DFT results

Ba4BiTeSBr in I-4m2 by hybrid DFT (HSE06) => volume per atom 40.7 Å3/atom